| Compound | Space group | System | Theory | Result | measured |
|---|---|---|---|---|---|
| MgNaSbSe<sub>3</sub> | P2<sub>1</sub>/m | - | r2SCAN+rVV10 | per-atom electron population of the occupied Sb(5s) states 1.9; centre of gravity of the occupied Sb 5s states with respect to the top of the valence band -8.22 eV; per-atom electron population of the occupied Sb(5p) states 2.4; per-atom electron population of the occupied Se(4p) states 5.0; centre of gravity of the occupied Se 4p states with respect to the top of the valence band -2.50 eV | - |
| cubic stannous tungstate | - | - | HSE06 hybrid DFT | calculated minimum direct band gap 4.74 eV; calculated band gap including spin-orbit coupling 4.55 eV; calculated smallest direct gap including spin–orbit coupling (SOC) 4.55 eV | band gap = 2.7 eV (β, approximate), optical gap = 2.91 eV (β, powder, microcubes) |
| MgRuAs | P-62m | 99Ru Mössbauer spectrum | r2SCAN meta-GGA | Ru Mössbauer isomer shift with respect to ruthenium metal -0.60 mm/s; Ru Mössbauer quadrupole coupling constant e²qQ 0.57 mm/s; principal EFG component V<sub>zz</sub> at the Ru site 7.32 ×10²¹ V/m²; asymmetry parameter of the electric field gradient at Ru 0.51 | - |
| NiInS2 | Cc | - | r2SCAN meta-GGA | ω<sub>p</sub> 0.70 eV; v<sub>F</sub>,rms 1.43 ×10⁵ m/s; product of resistivity and mean free path 165 ×10⁻¹⁶ Ω m²; plasma frequency along the direction where it is lowest 0.58 eV; maximum plasma energy ħω_p 0.81 eV; product of bulk resistivity and mean free path (ρ<sub>0λ</sub>) along the optimal axis 131 ×10⁻¹⁶ Ω m² | - |
| lanthanum palladium arsenide (La<sub>3</sub>Pd<sub>4</sub>As<sub>4</sub>) | Immm | - | r2SCAN meta-GGA | unscreened Drude plasma frequency ħω_p 2.46 eV; minimum Drude plasma frequency over polarization directions 1.21 eV; lowest volume plasmon energy E<sub>p</sub> 12.88 eV; total solar absorptance of an opaque surface 54 %; visible light transmittance of a 10 nm film 35 %; spectral extent of optical hyperbolicity 0.21 eV | - |
| sodium yttrium neptunium selenide (Na<sub>4</sub>YNp<sub>3</sub>Se<sub>8</sub>) | R-3m | - | r2SCAN+rVV10 | hole eff. mass (ab plane) 0.89 m_e; hole effective mass along [001] 28 m_e | - |
| intermetallic TiMnCoPt | F-43m | - | r2SCAN meta-GGA | absolute local spin moment on Mn including SOC 3.89 μ_B; absolute local spin moment on Co including SOC 1.72 μ_B; absolute local spin moment on Pt including SOC 0.38 μ_B; total spin mag. moment incl. SO coupling 5.92 μB per formula unit | - |
| lanthanum tin germanide (La<sub>2</sub>Sn<sub>5</sub>Ge) | I4mm | - | r2SCAN meta-GGA | calculated band gap including spin-orbit coupling 0.00 eV | - |
| LiN3O4·2H2O | C2/c | - | r2SCAN+rVV10 | density-of-states mass of conduction electrons 23 m_e; CB effective density of states at 300 K 2.8e+21 cm⁻³; energy separation between the two lowest conduction bands 0.00 eV; m<sub>h</sub> 14 m_e; valence-band density-of-states effective mass 16 m_e; N<sub>V</sub> (300 K) 1.6e+21 cm⁻³ | - |
| barium plutonium oxide (BaPu<sub>2</sub>O<sub>4</sub>) | Fd-3m | - | r2SCAN+U | onset of opposite-spin states below the top of the valence band 3.30 eV; CBM offset between the two spin channels 0.39 eV | - |
| AsCu<sub>4</sub>P<sub>2</sub>Sr | P4/mmm | - | r2SCAN meta-GGA | calculated energy gap 0.00 eV | - |
| C<sub>7</sub>H<sub>4</sub>N<sub>2</sub>O<sub>2</sub>Se | P2<sub>1</sub> | - | r2SCAN+rVV10 | density-of-states mass of conduction electrons 9.2 m_e; CB effective density of states at 300 K 6.9e+20 cm⁻³; energy separation between the two lowest conduction bands 0.00 eV; m<sub>h</sub> 5.4 m_e; valence-band density-of-states effective mass 5.2 m_e; N<sub>V</sub> (300 K) 3e+20 cm⁻³ | - |
| strontium tantalum nitride (Sr<sub>2</sub>TaN<sub>3</sub>) | Cmc2<sub>1</sub> | - | r2SCAN meta-GGA | ΔE<sub>f</sub> -1.36 eV per atom | - |
| La2Au2Sn | Immm | - | r2SCAN meta-GGA | ω<sub>p</sub> 3.78 eV; v<sub>F</sub>,rms 4.32 ×10⁵ m/s; product of resistivity and mean free path 16.5 ×10⁻¹⁶ Ω m²; plasma frequency along the direction where it is lowest 3.37 eV; maximum plasma energy ħω_p 4.05 eV; product of bulk resistivity and mean free path (ρ<sub>0λ</sub>) along the optimal axis 13.3 ×10⁻¹⁶ Ω m² | - |
| ClF | P21/c | - | r2SCAN+rVV10 | average Bader charge of Cl 0.41 e; average Bader charge of F -0.41 e | - |
| gallium vanadium molybdenum oxide (Ga<sub>2</sub>VMoO<sub>6</sub>) | C2/c | - | r2SCAN+U | maximum integrated spin magnetization within an atomic sphere 1.77 μ_B | - |
| palladium indium arsenide (Pd<sub>8</sub>In<sub>2</sub>As) | Immm | - | r2SCAN meta-GGA | electronic density of states at the Fermi level N(E<sub>F</sub>) 0.41 per eV per atom | - |
| IrSbS | P21/c | - | r2SCAN meta-GGA | m* of holes at 4° from the normal to (100) 0.33 m_e; hole effective mass m<sub>h</sub>* at 4° from [001] 0.42 m_e; hole effective mass along [010] 0.84 m_e | - |
| intermetallic FeAl<sub>2</sub> | Fddd | - | r2SCAN meta-GGA | modulus of elasticity in shear 84.5 GPa; Young's modulus 205 GPa; ν 0.21; crystal density 4.66 g cm⁻³; inverse volume compressibility 119 GPa; universal anisotropy factor A<sub>U</sub> 0.67 | - |
| K2CdZr3S8 | R3m | - | r2SCAN+rVV10 | calculated minimum direct band gap 1.65 eV | - |
| intermetallic Cs<sub>3</sub>PdPb<sub>4</sub> | Pmmn | - | r2SCAN meta-GGA | mean Bader atomic volume of cesium 44.6 Å³; mean Bader atomic volume of palladium 30.6 Å³; mean Bader atomic volume of lead 47.2 Å³ | - |
| magnesium aluminum oxide | P3m1 | - | r2SCAN meta-GGA | band gap pressure coefficient 45.5 meV/GPa; calculated dE_g/d ln V -9.07 eV; calculated hydrostatic deformation potential of the lowest direct gap (dE/d ln V) -9.03 eV; inverse volume compressibility 200 GPa | MgAl2O4 (spinel, Fd-3m): bulk modulus = 202 GPa (adiabatic) |
| BaAu8Bi3 | P3m1 | - | r2SCAN meta-GGA | mean Bader atomic volume of barium 23.5 Å³; mean Bader atomic volume of gold 21.4 Å³; mean Bader atomic volume of bismuth 25.7 Å³ | - |
| InNaO<sub>6</sub>Si<sub>2</sub> | C2/c | - | r2SCAN meta-GGA | electron effective mass at 4° from the normal to the bc plane 0.42 m_e; electron mass parallel to the b-axis 0.44 m_e; effective mass m<sub>n</sub>* for electrons 4° away from the c axis 0.48 m_e | - |